First-principles data

Within r2SCAN+rVV10, Na₄AgPbBi₂ (Pm, monoclinic) is found to have a volume of 29 Å³ per atom.